Within DFT-r2SCAN, CaMg7Zn5 (space group No. 44) is found to have an incompressibility of 51 GPa. CsYbCoO3 (space group No. 63) was studied in r2SCAN+U shifted to the HSE06 gap, where its refractive index n_a at 589 nm equals 1.89, its index of refraction along b at a wavelength of 589 nm equals 1.76 and its refractive index n_c at 589 nm equals 1.85.